First-principles data

[vdW-DF2] TiW8 [I4/mmm], (110) surface, 20.1 Å film (remark: doubtful: it includes the strain energy of another functional's geometry): γ_surf = 2.60 J/m2
[GGA-PBEsol] La₂Cr₂CSi₂ [I4/mmm], (100) slab, d_slab = 7.9 Å: γ_surf = 1.50 J/m2